First-principles data

| Compound | Space group | Case | Theory | Remark | Result |
|---|---|---|---|---|---|
| hexagonal Mo4InGeC2(11-20) | P-6m2 | 7.8 Å film | HISS | - | N(E) within ~0.2 eV of EF 0.387 states/eV per atom |
| monoclinic MgLaCu2Si2 | C2/m | neutral La-site vacancy, 24-atom cell, from the pure elements | r2SCAN | - | formation enthalpy 4.72 eV |
| monoclinic Ni6SnSe2 | Cm | Bi substituting for Sn, 1 in 4 | HSE06 | - | N(E) within ~0.4 eV of EF 0.411 states/eV per atom |
| tetragonal LaV2Si2C | P4/mmm | neutral Si interstitial, 24-atom cell, from the pure elements | HSE06 | doubtful: it includes the strain energy of another functional's geometry | formation enthalpy 4.69 eV |
| RhPt8Pd2 | C2/m | - | PET-OMAD-S (machine-learned potential) | - | formation energy from the elements -0.03 eV/atom |
| monoclinic TiCr3C2N2 | C2/m | - | HSEsol | - | N(E) within ~0.4 eV of EF 0.217 states/eV per atom |
| MgScGa | P63/mmc | (10-10) surface, 12.3 Å film | r2SCAN | - | average nearest-neighbor distance 2.804 Å; film thickness t from the outermost nuclear positions 11.08 Å; minimum distance between any two atoms 2.746 Å |
| tetragonal YAgSe2(1 0 0) | P-42_1m | 6.6 Å film | r2SCAN | - | electron affinity χ 3.93 eV |
| tetragonal YZn2Ga2(1 0 0) | P4/nmm | 8.1 Å film | HSE06 | - | calculated energy gap 0.00 eV |
| trigonal ordered Hf0.5Zr0.5S1.5Te0.5 | P-3m1 | neutral S-site vacancy (site 2 of 3), 36-atom cell, from the pure elements | r2SCAN+D3(BJ) | - | formation enthalpy 4.52 eV |
| tetragonal NiCu3 | P4/mmm | neutral O interstitial defect, 32-atom cell, Ni-rich | HSE06 | doubtful: it includes the strain energy of another functional's geometry | formation enthalpy 0.93 eV |
| tetragonal BaCaZn | P4/nmm | - | HSE12s | - | calculated energy gap 0.00 eV |
| Li2TeCl6 | P-31m | - | HISS+SOC | - | calculated energy gap 3.54 eV |
| triclinic VS2N3Cl2 | P-1 | - | HSE06+D3 | - | calculated energy gap 1.81 eV |
| LaIrGeN | P4/nmm | (100) surface, 8.1 Å film | HSE06 | - | calculated energy gap 0.00 eV |
| Sc5RuPd4 | P4/mmm | neutral Pd vacancy (site 2 of 2), 40-atom cell | PBEsol | - | N(E) within ~0.4 eV of EF 0.634 states/eV per atom |